HSE gives Sr(AsF6)2 (I-42d) a theoretical band gap of 8.26 eV.